Calculated properties

Formula & Space group & System & Theory & Remark & Result \\
\hline
IGZO & No. 10 & $\mathrm{N_{O}}$-$\mathrm{Si_{Ga}}$ associate, cation-ordered cell, O site with 2 Ga + 2 Zn neighbours and average bond length 2.03 Å, M = 1 μB at charge +3, M = 0 μB at charge +2 & r²SCAN & the pair isn't bound at some charges; one charge would lose its carrier to a band; this method missed its lab check & charge-state transition level (+3/+2) referenced to the VBM -0.30 eV; charge-state transition level (+3/+2) under the CBM 2.09 eV \\
magnesium oxide & - & $\mathrm{B_{Mg}}$-$\mathrm{Ti_{Mg}}$ associate, charge -1, spin 1, about Cs symmetry, nucleus: O with 1 B at 1.35 Å, 4 Mg at 2.02 to 2.26 Å and 1 Ti at 2.28 Å, 2.28 Å from the atom with the most spin & HSE06 & - & smallest-magnitude principal value of the ¹⁷O hyperfine tensor -3.98 MHz; principal component of A(¹⁷O) with the second-largest magnitude -10.1 MHz; largest-magnitude principal value of the ¹⁷O hyperfine tensor -15.8 MHz; core correction A$_{1c}$ to the ¹⁷O Fermi-contact hyperfine coupling 1.38 MHz \\
single palladium adatom on the silicon (100)-(2×1) surface with one hydrogen atom bonded to every dimer atom & - & including reactions with the surface & PBEsol & the same calculation in r2SCAN+rVV10 missed its lab check; an atom lies within the surface; it reacts with the surface, and a lower structure may well be missing & adatom binding energy E$_{b}$, free-atom reference (positive = bound) 4.35 eV \\
dissociation of adsorbed CH$_{2}$CHCHC into adsorbed CHCHCHC and H on Pt(111) & - & - & r2SCAN+rVV10//rev-vdW-DF2 & the same calculation in rev-vdW-DF2 missed its lab check & forward activation barrier from the adsorbed reactant 1.07 eV \\
Al$_{3}$Hf & No. 139 & $\mathrm{C_{i}}$-$\mathrm{V_{Al}}$ associate, vacancy on the 4d Al site, in a hole beside the vacant site, D022 structure & r²SCAN & - & ΔV$_{rel}$, 256-site supercell 7.8 Å3; shortest defect–Al distance 1.99 Å; offset of the C atom from the centre of the vacant lattice site 2.41 Å; net atomic charge of the C defect atom from Bader analysis -2.81 e \\
Ni3Si & Pm-3m & V migration by the interstitial mechanism & PBEsol on r2SCAN geometries & - & V magnetic moment in the lowest-energy configuration 0 Bohr magnetons \\
amorphous In-Zn oxide (In:Zn = 5:1) & - & O atom (bonded to 2 In and 1 Zn at 1.92 to 2.09 Å), defect-free, quenched sample 6 & HSE06 on r2SCAN geometries & such values missed their lab check; a learned potential made the glass & ¹⁷O NMR quadrupolar coupling parameter C_Q 4.99 MHz \\
gas-phase reaction MoO$_{2}$(CH$_{3}$O)Br + CH$_{3}$OH → MoO$_{2}$(CH$_{3}$O)$_{2}$ + HBr & - & - & transition-state theory with Eckart tunneling on ωB97M-V//ωB97X-D3(BJ) & this method missed its lab check on rates & log10 of the per-collision reaction probability at 100 °C in the high-pressure limit -9.4; log10 of the per-collision reaction probability at 200 °C in the high-pressure limit -8.6; log10 of the per-collision reaction probability at 300 °C in the high-pressure limit -8.1; log10 of the per-collision reaction probability at 400 °C in the high-pressure limit -7.7 \\
isolated Al adatom on Ir(111) under 3% biaxial tensile strain & - & - & PBEsol & not checked against measurements & E$_{a}$ for hopping along the fast-diffusion direction 0.334 eV \\
t-Hf$_{0.25}$Zr$_{0.75}$O$_{2}$:La (P42/nmc) with 12.5% La on the cation sublattice and 3.12% charge-compensating V_O on the O sublattice & - & no applied stress, one SQS realization with cell contents Zr$_{21}$Hf$_{7}$La$_{4}$O$_{62}$ & r²SCAN & not checked against measurements; the tetragonal cell is distorted, and is tetragonal only on average & average high-frequency dielectric constant ε$_{∞}$ 4.89 \\
Pd2Al3 & P-3m1 & free-standing 0.49 nm diameter [2-1-10] nanowire, 5 atoms per repeat, as Al3Pd2, 300 K, current along the wire & RPBE on rescaled r2SCAN geometries & not checked against measurements; partly reconstructed from the ideal cut & ballistic Landauer conductance 3.00 G₀; ballistic conductance per unit cross-sectional area 1.20 ×10¹⁵ S/m²; Sharvin conductance per unit area relative to the bulk value 2.20; σ/σ$_{bulk}$ (same constant τ) 2.35 \\
amorphous In-Ga-Zn-O (In:Ga:Zn = 2:3:1) & - & Ga atom (bonded to 4 O; to 5 O without the defect; 2.57 Å from the defect) at interstitial H (charge +1; as a hydroxyl; nearest metals Ga at 2.6 Å, Zn at 2.6 Å, In at 2.7 Å, In at 2.7 Å and In at 2.7 Å) & r²SCAN & not checked against measurements; a learned potential made the glass; the structure isn't a minimum in HSE06; includes a lasting rearrangement of the glass; without the cell's charged background, about 0.2 eV higher per unit of positive charge; with the core hole its sign may differ & initial-state Ga 1s core-level binding energy shift relative to the Ga average in the defect-free film 0.25 eV; initial-state ΔBE(Ga 1s) vs. the same atom without the defect -0.29 eV \\
amorphous In-Ga-Zn-O (In:Ga:Zn = 10:1:1) & - & O atom (of a hydroxyl; neighbours Zn at 1.93 Å (which has 5 O), In at 2.08 Å (6 O); H at 0.996 Å; 1.0 Å from the defect) at interstitial H (charge +1; as a hydroxyl; nearest metals In at 2.6 Å, In at 2.6 Å, Zn at 2.7 Å, In at 2.8 Å and In at 3.3 Å) & r²SCAN & not checked against measurements; a learned potential made the glass; without the cell's charged background, about 0.2 eV higher per unit of positive charge; with the core hole its sign may differ & initial-state O 1s core-level binding energy shift relative to the O average in the defect-free film 0.18 eV; initial-state ΔBE(O 1s) vs. the same atom without the defect 0.67 eV \\
the gas-phase ligand exchange Mo(N(CH3)2)4 + Al(CH3)3 → Mo(N(CH3)2)3(CH3) + Al(N(CH3)2)(CH3)2 & - & - & transition-state theory with Eckart tunneling on r2SCAN-D4//ωB97X-D3(BJ) & not checked against measurements; overstated, as the saddle lies below the reactants & log10 k at 100 °C (high-pressure limit, k in cm³ molecule⁻¹ s⁻¹) -16.1; log10 k at 200 °C (high-pressure limit, k in cm³ molecule⁻¹ s⁻¹) -15.8; log10 k at 300 °C (high-pressure limit, k in cm³ molecule⁻¹ s⁻¹) -15.6; log10 k at 400 °C (high-pressure limit, k in cm³ molecule⁻¹ s⁻¹) -15.4 \\
the reaction Sc(Me-amd)3* → Sc(Me-amd)2* + Me-amd* on Al/Sc-terminated Al3Sc(111) precovered with 2.5 CH3CH(CH2)CH3 per nm² & - & 2.03 nm² cell, Me-amd: N,N'-dimethylacetamidinate & RPBE//rev-vdW-DF2 & the reactant is unbound in this method, so this means little & forward activation barrier from the adsorbed reactant 0.95 eV \\
hexagonal La2O3 & P-3m1 & Mn on La's site, charge 0, spin 2, about C1 symmetry, nucleus: O with 1 Mn at 1.93 Å and 4 La at 2.72 to 2.89 Å, 1.93 Å from the atom with the most spin & r2SCAN on HSE06 geometries & in a test radical the isotropic part was over 25% off the all-electron value & Fermi contact hyperfine coupling a$_{iso}$ of ¹⁷O -2.42 MHz; axial component of the ¹⁷O hyperfine tensor, (A∥ − A$_{iso}$)/2 3.06 MHz \\
Mo(110)-(2×1)-O, 0.5 ML O in threefold hollow sites & - & one impact of a neutral 35 eV Ar atom, θ = 0°, impact point 0.1 Å from the topmost atom, O, trajectory 0.10 Å from O sitting 1.1 Å above the top and 1.65 Å from top-level Mo, T = 0 K & r2SCAN+rVV10 on r2SCAN geometries & not checked against measurements; one trajectory, not a mean & lasting change in total energy on going from the undisturbed target and free incident particle to the relaxed target plus any departed particles at rest 3.16 eV \\
iridium monosilicide & No. 62 & MnP-type, b < a < c, (100)[010] shear, all other stress components relaxed & r²SCAN & - & minimum acoustic wave modulus ρv_min² (12.2% shear strain) 9.3 GPa \\
AlH(CH$_{3}$)* on Al$_{3}$Ti(110) (Al-terminated) with 10.0 Cl per nm² pre-adsorbed & - & surface cell area 1.4 nm² & RPBE//rev-vdW-DF2 & the same calculation in rev-vdW-DF2 missed its lab check on clean surfaces; the surface itself rearranges; the layer rearranges into a lower form than its reference; an adsorbed state may be short-lived; may include a further rebuilding of the surface & formation energy relative to Al(s) and CH$_{4}$(g) 0.54 eV \\
F interstitial near the amorphous Al$_{2}$O$_{3}$/amorphous InGaZn$_{4}$O$_{7}$ interface & - & defect bonded to 1 In and 1 Zn at q = +1 and to 1 In and 1 Zn at q = -1, located in amorphous InGaZn$_{4}$O$_{7}$ 7.0 Å from interface 1 & HSE06 & one site in one model & M$_{tot}$ (spin) for charge state +1 0.00 Bohr magnetons; nearest-neighbor distance of the F atom, to Zn, charge state +1 2.041 Å; q$_{IAO}$(F), charge state +1 -0.68 e \\
amorphous In-Ga-Zn oxide (In:Ga:Zn = 1:1:4) & - & O atom (neighbours Zn at 1.90 Å (which has 4 O), Zn at 1.95 Å (4 O), Zn at 1.95 Å (3 O), Zn at 2.11 Å (4 O); 3.54 Å from the defect) at an O vacancy (charge +1; the missing O was bonded to 4 Zn; nearest metals Zn at 1.8 Å, Zn at 2.1 Å, Zn at 3.1 Å, Zn at 3.2 Å and In at 3.4 Å) & HSE06 on r2SCAN geometries & not checked against measurements; a learned potential made the glass; it may ionize in a larger cell; this form is never the stable one in HSE06 & ¹⁷O isotropic hfcc -46.5 MHz; smallest-magnitude principal value of the ¹⁷O hyperfine tensor -37.9 MHz; ¹⁷O hyperfine coupling A$_{yy}$ (intermediate-magnitude principal value) -38.1 MHz; largest-magnitude principal value of the ¹⁷O hyperfine tensor -63.6 MHz \\
Zn/Ge co-doped zinc-blende AlN (25% Zn and 25% Ge, as fractions of cation sites) & - & no applied stress, one SQS realization with cell contents Al$_{24}$Zn$_{12}$Ge$_{12}$N$_{48}$ & LDA & not checked against measurements & unit-cell edge length a 4.401 Å \\
Pb-substituted GaN (P63mc, Ga-site dopant fraction 2.78%, dopant concentration 1.2×10²¹ cm⁻³) & - & periodically repeated neutral dopants, lattice constants fixed at the undoped r2SCAN values, no SOC & LAK on r2SCAN geometries & not checked against measurements & calculated mean energy of the in-gap dopant band (majority spin, VBM = 0) 2.08 eV; calculated bottom of the majority-spin impurity band in the band gap, measured from the valence band maximum 1.72 eV; calculated majority-spin in-gap impurity band maximum above the valence band edge 2.15 eV; occupation of the spin-up (majority) impurity band in the bandgap 100 %; projection of the spin-up (majority) in-gap impurity band onto the Pb atom 32 %; degree of localisation of the majority-spin in-gap impurity band on the atoms neighbouring Pb 53 % \\
gold & No. 225 & vacancy-mediated migration of Li, occupying the Au lattice site, associated with a missing Au atom & r²SCAN & not checked against measurements & migration barrier in all three dimensions 0.53 eV; E$_{saddle}$,max (solute hops) − E$_{min}$ (solute–vacancy pair) 0.36 eV; solute–vacancy binding enthalpy at 0 K (positive when the pair is bound) -0.02 eV \\